DFT results

We ran DFT (PBEsol) on the (010) face of SnSi2Ge3 (#8) (8.1 Å film, hydrogen-capped) and found that its slab thickness between the outermost non-H nuclei is 6.258 Å and its minimum interatomic distance excluding H atoms is 2.341 Å.